Computed values

r2SCAN+rVV10+SOC gives monoclinic InGa<sub>2</sub>Te<sub>2</sub>Se [Cm, No. 8] a V/N of 31 Å3/atom.